With rVV10, we obtain for Cu7AgS4 [Cm] (remark: doubtful: the cell and its end members may not have kept one structure) a mixing energy relative to Cu2S and Ag2S in the C2/m structure of 10.11 meV per atom.